First-principles data

We ran PBEsol on Al₂SSe₂ in Cc, No. 9 (-1% strain applied along the [001] axis) and found that its E_strain is 0.532 meV per atom and its applied uniaxial stress (σ > 0 for tension) is -0.672 GPa.
We ran PBEsol on silver aluminate in P6₃/mmc, No. 194 ([0001], [11-20] shear strain component = +4.5%) and found that its E_strain is 1.384 meV per atom and its σ_shear is 0.916 GPa.
When Y4N2STe2 in C2/m (+1.6% uniaxial strain along [001]) is calculated with r²SCAN, the E_strain is 0.904 meV per atom and the applied uniaxial stress (σ > 0 for tension) is 0.808 GPa.
We ran SCAN on Pb₇Se₃Te₄ in R-3m, No. 166 (+1.6% strain applied along the [0001] axis) and found that its E_strain is 1.107 meV per atom and its applied uniaxial stress (σ > 0 for tension) is 0.715 GPa.